Computed values

We ran DFT-HSE06 on cerussite (PbCO3) (Pnma) and found that its computed band gap is 4.63 eV. In the lab, it shows a band gap of 4.4 eV.
We ran DFT-HSE06 on K3OCl (R-3c) and found that its computed band gap is 2.36 eV.